DFT results

py-sc-fermi, on r2SCAN's energies with HSE06's band edges predicts that O10 Sn4 Zr1 in P-1, No. 2 has a base-10 logarithm of the conduction-band electron concentration (cm⁻³) at T = 300 K of 17.1, a Fermi level position below the conduction band minimum at 300 K of 0.09 eV and a common logarithm of the dissolved donor density ND in atoms per cubic centimetre of 20.7.